Computed values

At the BEEF-vdW level, PbAtI (Cm) shows a mixing energy relative to PbAt2 and PbI2 in the P63mc structure of 0.165 meV per atom.